## tungsten cluster (n = 5) on a monolayer WS2 support, no chemical reaction with the support
r2SCAN+rVV10 results
remark: this method missed its lab check; rests on an intact structure that is metastable against reacting with the surface
energy of the heaped or upright form less the flat-lying form: -2.37 eV

## tantalum cluster (n = 2) on a monolayer WSe2 support, no chemical reaction with the support
HSE06+D3(BJ)//r2SCAN+rVV10 results
remark: the same calculation in r2SCAN+rVV10 missed its lab check; rests on an intact structure that is metastable against reacting with the surface; the heaped form may be barely stable, or a saddle; the flat form isn't level
energy of the heaped or upright form less the flat-lying form: 1.23 eV

## Ta_4/α-Al2O3(0001) (clean surface), no chemical reaction with the support
HSE06+D3(BJ)//r2SCAN+rVV10 results
remark: the same calculation in r2SCAN+rVV10 missed its lab check; the flat form isn't level
energy of the heaped or upright form less the flat-lying form: 0.57 eV

## In_5 cluster on α-cristobalite SiO2(101) functionalized with F at 4.9 per nm², no chemical reaction with the support
PBEsol results
remark: the same calculation in r2SCAN+rVV10 missed its lab check
energy of the heaped or upright form less the flat-lying form: -0.02 eV

## cluster of 3 Al atoms on Al(111), no chemical reaction with the support
RPBE results
remark: the same calculation in r2SCAN+rVV10 missed its lab check
energy of the heaped or upright form less the flat-lying form: 0.99 eV

## iridium cluster containing 4 atoms, supported on tungsten(110), no chemical reaction with the support
RPBE results
remark: the same calculation in r2SCAN+rVV10 missed its lab check
energy of the heaped or upright form less the flat-lying form: 2.81 eV

## graphene-supported Ru_3 cluster, no chemical reaction with the support
rev-vdW-DF2 results
remark: the same calculation in r2SCAN+rVV10 missed its lab check; the flat form isn't level
energy of the heaped or upright form less the flat-lying form: -0.22 eV

## clean Ta-terminated θ-TaN(0001) surface with an adsorbed Cu_4 cluster, no chemical reaction with the support
r2SCAN+rVV10 results
remark: this method missed its lab check; the slab's magnetism may be an artefact
energy of the heaped or upright form less the flat-lying form: 1.45 eV

## silver cluster containing 4 atoms, supported on platinum(111), no chemical reaction with the support
RPBE results
remark: the same calculation in r2SCAN+rVV10 missed its lab check
energy of the heaped or upright form less the flat-lying form: 0.40 eV

## a 5-atom Ir cluster on bare rutile TiO2(110), unreacted with the surface
rev-vdW-DF2 results
remark: the same calculation in r2SCAN+rVV10 missed its lab check; depends on the slab's thickness
energy of the heaped or upright form less the flat-lying form: -1.17 eV

## a 6-atom W cluster on bare MgO(100), unreacted with the surface
r2SCAN+rVV10 results
remark: this method missed its lab check; the flat form isn't level
energy of the heaped or upright form less the flat-lying form: -2.18 eV

## W_6 cluster on the clean wurtzite ZnO(10-10) surface, no chemical reaction with the support
HSE06+D3(BJ)//r2SCAN+rVV10 results
remark: the same calculation in r2SCAN+rVV10 missed its lab check; a larger cell may hold a lower, longer shape; rests on an intact structure that is metastable against reacting with the surface; the program warned about an electronic state; the flat form isn't level
energy of the heaped or upright form less the flat-lying form: -0.41 eV